DFT results

## Ag at the Cu(111)‖3C-SiC(111) coincidence interface, SiC being Si-terminated, most open Cu site, solute density 1/0.72 nm⁻², coincidence cell 13:9, twist 13.9°, ε(SiC) = -1.4%, -1.4%
r2SCAN results
remark: not checked against measurements; an idealized interface, with no sites tried inside the SiC
E_seg relative to a substitutional site in bulk Cu (negative if bound): -0.09 eV

## Cu (fcc) sigma-3 (112)[11̄0] symmetric tilt grain boundary containing Ru, Γ = 1/0.63 atoms/nm²
r2SCAN results
remark: this method missed its lab check
segregation energy at the most stable site, relative to a substitutional site in bulk Cu (negative = favorable segregation): -0.08 eV

## F at the Cu(111)/β-Si₃N₄(0001) coincidence interface, solute occupying an Cu site 0.5 Å from the interface plane, one per 0.50 nm², surface cells matched 9:1, rotated by 0°, Si₃N₄ strained -0.3% and -0.3%
r2SCAN results
remark: not checked against measurements; an idealized interface, with no sites tried inside the Si3N4; the solute relaxes over 1 Å off that site
E_seg relative to a substitutional site in bulk Cu (negative if bound): -2.51 eV

## Co at the coincidence-site-lattice (CSL) interface of Cu(111) and trigonal Ta₂N(0001) with Ta termination, solute coverage 1 atom per 0.72 nm², 13:9 coincidence cell, 13.9° rotation, Ta₂N strained -1.2% and -1.2%
RPBE results
remark: not checked against measurements; an idealized interface, with no sites tried inside the Ta2N
segregation energy at the most stable site, relative to a substitutional site in bulk Cu (negative = favorable segregation): -0.35 eV

## interfacial P in the Cu(111)/N-TiN(111) coincidence interface (N-terminated TiN), solute coverage 1 atom per 0.66 nm², 4:3 coincidence cell, 30° rotation, TiN strained -2.4% and -2.4%
RPBE results
remark: not checked against measurements; an idealized interface, with no sites tried inside the TiN
segregation energy at the most stable site, relative to a substitutional site in bulk Cu (negative = favorable segregation): -0.23 eV

## interfacial Sn in the Cu(111)/N-TaN(0001) coincidence interface (N-terminated TaN, WC structure type), solute occupying an Cu site 0.8 Å from the interface plane, one per 0.66 nm², surface cells matched 4:3, rotated by 30°, TaN strained -0.6% and -0.6%
r2SCAN results
remark: not checked against measurements; an idealized interface, with no sites tried inside the TaN
E_seg relative to a substitutional site in bulk Cu (negative if bound): 0.51 eV

## Ag at the Cu/SiO₂ coincidence phase boundary, (111) plane of Cu against the O-terminated (0001) plane of α-quartz SiO₂, most open Cu site, solute density 1/0.66 nm⁻², coincidence cell 4:1, twist 0°, ε(SiO₂) = 2.8%, 2.8%
r2SCAN results
remark: not checked against measurements; an idealized interface, with no sites tried inside the SiO2
E_seg relative to a substitutional site in bulk Cu (negative if bound): 0.41 eV